Task: estimate the RPBE result for a lone Co adatom on Co(0001) precovered with 0.25 ML of N (remark: the added element's arrangement is assumed).
Answer: distance to the nearest N atom (at the easiest hop's saddle) 1.77 Å, height above the clean surface's outermost atom (at the easiest hop's saddle) 0.80 Å, Bader charge (at the easiest hop's saddle) 0.41 e and magnitude of its Hirshfeld spin moment (at the easiest hop's saddle) 1.55 μB

Task: estimate the r2SCAN+rVV10 result for Na_1 on clean TiN(100) (remark: the program warned about an electronic state).
Answer: distance to the nearest N atom (at the easiest hop's saddle) 2.98 Å, height above the clean surface's outermost atom (at the easiest hop's saddle) 2.61 Å, Bader charge (at the easiest hop's saddle) 0.46 e and magnitude of its Hirshfeld spin moment (at the easiest hop's saddle) 0.34 μB

Task: estimate the r2SCAN+rVV10 result for Re_1 on clean GaN(10-10) (remark: a lower site may have been missed; the adatom is metastable, as it's lower once it enters or rearranges the surface).
Answer: distance to the nearest N atom (at its lowest site) 1.88 Å, height above the clean surface's outermost atom (at its lowest site) 1.10 Å, Bader charge (at its lowest site) 0.79 e and magnitude of its Hirshfeld spin moment (at its lowest site) 0.88 μB

Q: What does r2SCAN+rVV10 give for Zn₁/h-BN monolayer (single adatom)?
A: The distance to the nearest N atom (at the easiest hop's saddle) is 3.31 Å, the height above the clean surface's outermost atom (at the easiest hop's saddle) is 3.24 Å, the Bader charge (at the easiest hop's saddle) is 0.02 e and the magnitude of its Hirshfeld spin moment (at the easiest hop's saddle) is 0.00 μB.

Task: estimate the r2SCAN+rVV10 result for Mn_1 on clean ZrN(100) (remark: the program warned about an electronic state).
Answer: distance to the nearest N atom (at the easiest hop's saddle) 2.89 Å, height above the clean surface's outermost atom (at the easiest hop's saddle) 2.35 Å, Bader charge (at the easiest hop's saddle) -0.19 e and magnitude of its Hirshfeld spin moment (at the easiest hop's saddle) 4.63 μB